Computed values

Q: What does r2SCAN give for La6PoO12 in R-3?
A: The net magnetization is 0.0 Bohr magnetons per atom.

Task: estimate the r²SCAN+rVV10 result for Hf₄Be₂GeSiTe₂ in Pmm2.
Answer: net magnetization 0.0 Bohr magnetons per atom

Task: estimate the r2SCAN result for Cs₅Ta₂Nb₃O₁₀F₁₀ in Pc.
Answer: net magnetization 0.0 Bohr magnetons per atom

Task: estimate the revTPSS result for Ag₃GaAl₅ in P3m1.
Answer: net magnetization 0.0 Bohr magnetons per atom

Q: What does PBEsol give for Zr₄N₅ in C2/m?
A: The net magnetization is 0.0 Bohr magnetons per atom.

Task: estimate the r²SCAN+rVV10 result for KI in Fm-3m.
Answer: net magnetization 0.0 Bohr magnetons per atom

Task: estimate the HSE06 result for KSnSb in R3m.
Answer: net magnetization 0.0 Bohr magnetons per atom

Q: What does r2SCAN give for SrMg₂Ag₄ in I4/mmm?
A: The net magnetization is 0.0 Bohr magnetons per atom.

Q: What does r²SCAN+rVV10 give for HfSn₂S₄ in Pnma?
A: The net magnetization is 0.0 Bohr magnetons per atom.

Task: estimate the vdW-DF-cx result for ScInSe₂ in R3̄m.
Answer: net magnetization 0.0 Bohr magnetons per atom

Q: What does rev-vdW-DF2 give for Rb3KSr3Bi(CO3)4SF3 in Pmm2?
A: The net magnetization is 0.0 Bohr magnetons per atom.

Q: What does r²SCAN+rVV10 give for InAsS4 in I-4?
A: The net magnetization is 0.0 Bohr magnetons per atom.

Q: What does r2SCAN give for Ni₅SbAs in P4/mmm (remark: the magnetic order is undecided)?
A: The net magnetization is 0.1 Bohr magnetons per atom.

Q: What does r2SCAN give for La3AlCrS7 in P63?
A: The net magnetization is 0.0 Bohr magnetons per atom.

Task: estimate the r²SCAN+U result for LiFe₂CrV₂O₈ in P4₃2₁2.
Answer: net magnetization 0.2 Bohr magnetons per atom

Q: What does r²SCANh give for NaTiOF₃ in P2₁/c?
A: The net magnetization is 0.0 Bohr magnetons per atom.

Task: estimate the r²SCAN+rVV10 result for double perovskite Nd₂MgTiO₆ (remark: 4f moments left out).
Answer: net magnetization 0.0 Bohr magnetons per atom

Q: What does r2SCAN give for ZrV₂ in I4₁/amd (remark: the magnetic order is undecided)?
A: The net magnetization is 0.0 Bohr magnetons per atom.

Task: estimate the r2SCAN result for Zn₅O₄S in P6₃/mmc.
Answer: net magnetization 0.0 Bohr magnetons per atom

Q: What does PBE0 give for Ba₃Bi₄O₁₂ in P4/mmm?
A: The net magnetization is 0.0 Bohr magnetons per atom.

Task: estimate the r²SCAN+U result for columbite-type MgV₂O₆.
Answer: net magnetization 0.0 Bohr magnetons per atom

Q: What does r2SCAN give for Lu2WO6 in P2/c?
A: The net magnetization is 0.0 Bohr magnetons per atom.

Q: What does r²SCANh give for BaPbTi₂O₆ in Amm2?
A: The net magnetization is 0.0 Bohr magnetons per atom.

Q: What does r2SCAN give for Pb3Sn2 in Cmcm?
A: The net magnetization is 0.0 Bohr magnetons per atom.

Task: estimate the HSE06 result for KAgF3 in Pnma.
Answer: net magnetization 0.0 Bohr magnetons per atom

Q: What does PBEsol give for MoNi in Pmma?
A: The net magnetization is 0.0 Bohr magnetons per atom.

Task: estimate the r2SCAN result for Mn₅Fe₂ in C2/c.
Answer: net magnetization 0.0 Bohr magnetons per atom

Task: estimate the r2SCAN result for Ca2AlO4 in I4/mmm.
Answer: net magnetization 0.1 Bohr magnetons per atom

Task: estimate the r2SCAN result for La2(SeO3)3 in P-1.
Answer: net magnetization 0.0 Bohr magnetons per atom

Q: What does HSE06 give for Zn₃(PO₄)₂ in C2/c?
A: The net magnetization is 0.0 Bohr magnetons per atom.

Task: estimate the r2SCAN result for scheelite-type NaBiW₂O₈ in I4̄.
Answer: net magnetization 0.0 Bohr magnetons per atom

Task: estimate the r2SCAN result for CaMgAg₄ in F4̄3m.
Answer: net magnetization 0.0 Bohr magnetons per atom